Simulation summary

When the reaction Si-O + CH3OH → Si-OCH3 + H-O of one molecule with one Si-O bond in borophosphosilicate glass (Si28B6P4O75, B:P:Si = 3:2:14) (at one 1.63 Å bond in a linkage with Si–O–P angle 151°, chosen for a low saddle-point energy, nearest neighbours 4 O for the attacked Si and 1 P plus 1 Si for the leaving O) is calculated with rev-vdW-DF2 on r2SCAN+rVV10 geometries (remark: not checked against measurements; the glass is a bond-switching model), the E(pre-reaction complex) − E(empty glass) − E(free molecule) is -0.51 eV.